{"formula": "glassy InGaZnO4", "case": "O atom (bonded to 3 In and 1 Zn; to 2 In, 1 Ga and 1 Zn without the defect; 2.05 Å from the defect) at an O vacancy (charge +2; the missing O was bonded to 3 In; nearest metals In at 2.1 Å, In at 2.2 Å, In at 2.2 Å, Zn at 3.0 Å and In at 3.2 Å)", "xc": "HSE06 on r2SCAN geometries", "remark": "such values missed their lab check; a learned potential made the glass", "C_Q(¹⁷O) [MHz]": 2.66}